Computed values

A C atom (bonded to 3 H and Al; one of 3 alike) of intact adsorbed AlMe3 on amorphous Al2O3 with a surface OH density of 7.2 nm⁻² (coverage 0.90 per nm²) was studied in PBEsol ΔSCF on r2SCAN+rVV10 geometries (remark: not checked against measurements; one small patch, and a learned potential made the glass; the surface is metastable, as it has a lower form; at best metastable, as a reacted form is lower; a bond of the surface opens), where its shift in C 1s binding energy from that of C bonded to 3 H and Al in gaseous trimethylaluminum (TMA) equals -1.61 eV.
AlMe3 adsorbed on Ru(0001), with a full layer of H in fcc hollows (coverage 0.99 per nm², intact) was studied in r2SCAN+rVV10, where its shortest non-bonded adsorbate Al to surface H distance equals 2.43 Å and its largest Δr(Al–C) upon adsorption equals 0.010 Å.
Within r2SCAN+rVV10//rev-vdW-DF2, Si-terminated TiSi(210) (unit cell with b < c < a) with an adsorbed layer of NH (0.97 nm² cell) (remark: not checked against measurements; the surface itself rearranges) is found to have an E_f per adsorbate at 14.4 nm⁻² (average, referenced to NH3(g) and H2(g)) of -0.35 eV, an E_f per adsorbate at 16.4 nm⁻² (average, referenced to NH3(g) and H2(g)) of -0.25 eV and an E_f per adsorbate at 18.5 nm⁻² (average, referenced to NH3(g) and H2(g)) of -0.07 eV.
Cl_i defect in amorphous In-Zn oxide, cation ratio In:Zn = 1:3 (at a site where it rests at charge -1 as a chloride ion, with Cl bonded to Zn at 2.26 Å, Zn at 2.62 Å, Zn at 2.79 Å, In at 2.83 Å, Fermi level at the conduction band minimum, against ½Cl2) was studied in HSE06 hybrid DFT (remark: a learned potential made the glass; not checked against measurements; one site in one model; includes a lasting rearrangement of the glass), where its energy of formation for charge state -1 equals -0.07 eV.
the gas-phase reaction Mn(CO)4 → Mn(CO)3 + CO was studied in ωB97M-V//PBE0-D3(BJ) (remark: this method missed its lab check; the functionals disagree widely; a ground state's spin is unsure), where its enthalpy of bond dissociation at 298 K equals 103.0 kJ/mol, its Gibbs free energy change of the reaction at 298 K and 1 bar equals 50 kJ/mol, its Gibbs free energy change of the reaction at 500 K and 1 bar equals 13 kJ/mol and its Gibbs free energy change of the reaction at 700 K and 1 bar equals -24 kJ/mol.
The band of the umbrella of CH3 bonded to Si (3 modes per cell) at the reacting site after the step O-H* + SiMe3(OEt) → O-SiMe3* + EtOH on amorphous SiO2 surface with 4.1 OH groups per nm² (1.5 nm² cell) was studied in r2SCAN+rVV10 (remark: such values missed their lab check in r2SCAN+rVV10; one small patch, and a learned potential made the glass; the product may have lower forms), where its harmonic band position averaged over modes with intensities as weights equals 1273 cm-1 and its harmonic freq. (deuterated, H → D) equals 1015 cm-1.
Within RPBE//rev-vdW-DF2, surface decomposition of SiI3* to SiI2* + I* on the Si termination of TiSi2(111) in the C54 phase is found to have a reaction barrier measured from the adsorbed reactant of 0.02 eV.
Aluminum-site zinc in zinc-blende AlP (charge -1, no free-carrier scattering, 1e20 defects/cm³) was studied in HSE06 (partly with r2SCAN force constants) + T-matrix and Boltzmann transport (remark: the same calculation in r2SCAN missed its lab check on dopants that give free carriers), where its ⟨τph-def⁻¹⟩ at 1 THz (mass difference only) equals 0.075 ns⁻¹, its ⟨τph-def⁻¹⟩ at 1.5 THz (mass difference only) equals 0.48 ns⁻¹, its ⟨τph-def⁻¹⟩ at 2 THz (mass difference only) equals 2.2 ns⁻¹, its ⟨τph-def⁻¹⟩ at 3 THz (mass difference only) equals 43 ns⁻¹, its ⟨τph-def⁻¹⟩ at 4 THz (mass difference only) equals 61 ns⁻¹ and its ⟨τph-def⁻¹⟩ at 6 THz (mass difference only) equals 33 ns⁻¹.